Formula, Symmetry, Method, Mean atomic volume [Å3/atom]
YPt2Cu2, I4/mmm, PBEsol, 16.9